1. corundum-type Ti2O3, wavelength: 1240, thickness: 10: r²SCAN fraction of incident solar radiation absorbed by a flat surface 48 %, T_vis (daylight, 10 nm thick film) 53 %, width of the photon-energy interval showing hyperbolic behaviour 0.49 eV, difference in %R between polarizations (λ = 1240 nm) 8 points
2. BiZn2VO6 (space group Pnma): r²SCAN electronic part of the relative permittivity (ε_el) 4.46, lowest Γ-point optical vibrational wavenumber 35 1/cm, highest phonon frequency at Γ with the non-analytical term correction 950 1/cm, average frequency of the IR-active modes 100 1/cm
3. Tm6Ni2Pb (space group Immm): r2SCAN, for the best-conducting or the mean polarisation (remark: above a zero of ε1 at 1.34 eV that is too damped to count) first plasmon energy E_p (best-conducting or mean polarisation) 13.66 eV
4. Ta2MnAl3 (space group R-3m), (11-20) surface: r²SCAN surface energy σ 2.17 J m-2
5. KSeO2F (space group P21/m): the Bethe-Salpeter equation for an X-ray absorption spectrum (on r2SCAN's bands) BSE absorption cross-section at the first O K-edge peak 1.72 Mb
6. La3SnTe2 (space group C2/c): r²SCAN ρ 6.25 g/cm^3, E_compound − E_competing phases -15 meV atom⁻¹, cohesion energy 4.87 eV/atom, density of states at the Fermi level 0.37 per eV per atom
7. As16S17 (space group P2), (10-3) surface: r2SCAN+rVV10 surface energy σ 0.17 J m-2
8. Ti5NbC5 (space group C2/m): anisotropic Eliashberg theory in r2SCAN anisotropic Eliashberg T_c (r2SCAN, with any spin-orbit correction) 0.0 K
9. Ti6In2O (space group C2/m): r²SCAN ρ 6.03 g/cm^3, E_compound − E_competing phases -31 meV atom⁻¹, cohesion energy 4.81 eV/atom, density of states at the Fermi level 0.47 per eV per atom
10. NdCd6 (space group P4/mmm), (100) surface: r²SCAN surface energy σ 0.74 J m-2
11. CaFeTeO6 (space group P312): r²SCAN maximum on-site magnetic moment 1.66 μB, spontaneous magnetization 0.21 T
12. Rb2HgAsBr6 (space group Fm-3m): r2SCAN+rVV10 ρ 4.63 g/cm^3, E_compound − E_competing phases 76 meV atom⁻¹, cohesion energy 2.47 eV/atom, density of states at the Fermi level 0.19 per eV per atom
13. ordered Mg0.75Zn0.25O (space group Cm): a learned potential, harmonic, on a structure that the potential relaxed and DFT didn't wavenumber of the lowest-lying q = 0 optical phonon computed with an ML potential (negative for an unstable mode) 145 1/cm, highest Γ-point phonon frequency without LO-TO splitting (machine-learning potential) 572 1/cm, lowest phonon frequency at cell-doubling wavevectors from a machine-learning potential (negative if imaginary) 97 1/cm, MLIP minimum phonon frequency ω_min (negative if imaginary, otherwise 0) 0 1/cm, highest phonon wavenumber calculated with a machine-learning force field 741 1/cm, average phonon frequency from a machine-learning interatomic potential 393 1/cm
14. ZnAl2GeN4 (space group I-42m): AMSET without the carriers' screening of phonons (r2SCAN's bands fitted to HSE06's, with spin-orbit coupling) relative contribution of polar optical phonons to electron scattering in the pure crystal at 600 K 93 %, best-to-worst-axis S²σ ratio at 600 K from AMSET, at the electron concentration that maximizes the best-axis S²σ 1.3, maximum n-type power factor along the best axis at 600 K (AMSET) 4.3 μW/(cm K²), σ (AMSET, n_e = 10¹⁹ cm⁻³, T = 600 K) 91 S/cm, AMSET-calculated mobility at 600 K for an electron concentration of 10¹⁹ cm⁻³ 57 cm2/V·s
15. K5AgI4 (space group I4/mmm): r2SCAN+rVV10 ρ 3.17 g/cm^3, E_compound − E_competing phases 65 meV atom⁻¹, cohesion energy 2.65 eV/atom
16. Heusler ScPd2Al: Meep, on r2SCAN extinction ratio of the wire grid at 365 nm 20.8 dB, WGP transmittance at 365 nm 68 %